Computed values

Crystal	System	Method	Remark	Energy of mixing from In5GaSe6 and Al5GaSe6 as such sheets [meV/atom]
Al3In2GaSe6	sheet	MACE-MPA-0+D3(BJ) (machine-learned potential)	doubtful: the cell and its end members may not have kept one structure	-5.054